DFT results

| Formula | Symmetry | Theory | Volume per atom [Å³ per atom] |
|---|---|---|---|
| TaNb2W3 | No. 38 | PET-OMAD-S (machine-learned potential) | 16.6 |
| ZrBiSe | No. 71 | LDA | 23.6 |